Computed values

Rh4IrPd in #123 by r2SCAN meta-GGA => DOS at the Fermi level (SOC included) 1.44 per eV per atom